First-principles data

bare anatase TiO2(101), etch step CCl4(g) → CCl3 (near the surface, with no covalent bond to it) + Cl (on 1 Ti), where the CCl3 is held as a cation (CCl4 breaking its C-Cl bond), 1.16 nm² cell by HSE06-D3(BJ)//r2SCAN+rVV10 (remark: not checked against measurements) → reactant adsorption energy before reaction (negative means binding) -0.68 eV, reaction energy from the separated reactants to the product 0.60 eV
gaseous Co(NH2), name: amidocobalt by ωB97M-V//ωB97X-D3(BJ) (remark: spin-contaminated) → proportion of Co 4s character in the vertically ionised molecular orbital 52 %, proportion of Co 3d character in the vertically ionised molecular orbital 41 %, proportion of N 2p character in the vertically ionised molecular orbital 5 %, root-mean-square (RMS) radius of the orbital from which the electron is removed in vertical ionization 1.4 Å